First-principles data

compound; space group; case; method; remark; result
gold indium sulfide AuInS2; I-42d; same cell size and shape as AgInS2; r2SCAN; -; "average nearest-neighbour interatomic distance 2.513 Å; mean distance d_avg of the 4 nearest atoms from the Au site 2.535 Å"
Rb; Fddd; -; r2SCAN; doubtful; "average nearest-neighbour interatomic distance 4.606 Å; minimum nearest-neighbour distance for Rb 4.606 Å"